crystal & space group & case & theory & remark & result \\
\hline
VPdIr₂Pt₂ & Cm, No. 8 & 2:2 superlattice & DFT-HSE06 & - & mean density of states in a window of roughly ±0.4 eV centred on EF 0.784 states/eV per atom \\
NaLaNiCuAs2 & P3m1 & 1 + 1 superlattice & DFT-r2SCAN & - & mean density of states in a window of roughly ±0.4 eV centred on EF 0.527 states/eV per atom; G_VRH 32.92 GPa; Young's modulus (Voigt–Reuss–Hill average) 82.59 GPa; νH 0.254; isotropic aggregate VP 4.115 km/s; transverse sound velocity vt of the polycrystalline aggregate 2.362 km/s \\
Hf4GaGe & P4/mbm & 2 + 2 superlattice & DFT-r2SCAN & doubtful & mean density of states in a window of roughly ±0.4 eV centred on EF 0.660 states/eV per atom \\
WNbSe2S2 & P-6m2 & 2 + 2 superlattice & r2SCAN+D3(BJ) & - & mean density of states in a window of roughly ±0.4 eV centred on EF 0.452 states/eV per atom \\
YSi₃ & Cmcm, No. 63 & - & TASK & - & mean density of states in a window of roughly ±0.4 eV centred on EF 0.295 states/eV per atom \\
BaCaAg₄Ge₄ & P4/nmm, No. 129 & 2:2 superlattice & DFT-r2SCAN & doubtful: the k-mesh, or the interpolation on it, may be too coarse & mean density of states in a window of roughly ±0.4 eV centred on EF 0.318 states/eV per atom \\
Ta2Zr2In2AlGa & P4mm & 2 + 2 superlattice & WC & doubtful: differences from other cells or methods may come from unequal k-meshes, smearings or other settings & mean density of states in a window of roughly ±0.4 eV centred on EF 0.475 states/eV per atom \\
SrNiCuAu & Pm, No. 6 & 1:1 superlattice & LAK & doubtful: the average over energy may be far from the value at the Fermi level itself, and can even change the other way & mean density of states in a window of roughly ±0.4 eV centred on EF 0.524 states/eV per atom \\
WCo₄Pt & F4̄3m, No. 216 & - & r2SCAN+rVV10 & - & mean density of states in a window of roughly ±0.4 eV centred on EF 1.049 states/eV per atom; electron spin polarization in an energy window around EF -54.97 %; highest spin magnetic moment among all atomic sites 1.832 Bohr magnetons \\
Co₂LiGe & Fm3̄m, No. 225 & - & HSE03 & doubtful: the average over energy may be far from the value at the Fermi level itself, and can even change the other way & mean density of states in a window of roughly ±0.4 eV centred on EF 0.278 states/eV per atom \\
Nb₂SeS & Pmm2, No. 25 & 1:1 superlattice & DFT-PBEsol & - & mean density of states in a window of roughly ±0.4 eV centred on EF 0.591 states/eV per atom \\
InCu & P6₃/mmc, No. 194 & - & DFT-r2SCAN & - & mean density of states in a window of roughly ±0.4 eV centred on EF 0.417 states/eV per atom \\